Computed values

PBE gives BaAl2HfO6 (R32) a volume per atom of 11.2 Å³ per atom.

PBE gives SnGe (Pmm2) a volume per atom of 29.9 Å³ per atom.

r2SCAN predicts that Sn2Si3 (Cm) (-1% biaxial strain in the (001) plane) has a volume per atom of 25.1 Å³ per atom.

r2SCAN predicts that PbMgSe2 (P3m1) (P = 2 GPa) has a volume per atom of 30.5 Å³ per atom.